{"formula": "bare, unpassivated (100) TiN", "case": "surface Ti atom (bonded to 5 N, and to Br of the adsorbate; 0.1 Å above the adsorbate-free surface's top heavy atom; one of 2 alike) beside reacted Br2 (split into 2 × Br (on Ti)), adsorbed at an areal density of 0.86/nm²", "xc": "PBEsol ΔSCF on r²SCAN+rVV10 geometries", "remark": "its lab check passed, but had no case like this; other products may be lower", "Ti 2p3/2 BE shift from the substrate signal [eV]": 0.40}
{"formula": "OH-terminated anatase TiO₂(001) (4.7 terminal OH nm⁻²)", "case": "surface Ti atom (bonded to 5 O, and to N of the adsorbate; 1.6 Å below the adsorbate-free surface's top heavy atom) beside intact adsorbed 1,2,4-triazole, adsorbed at an areal density of 0.78/nm²", "xc": "HSE06 ΔSCF on r²SCAN+rVV10 geometries", "remark": "the real surface's full reconstruction is left out; less sure for a transition metal in a compound", "Ti 2p3/2 BE shift from the substrate signal [eV]": 0.00}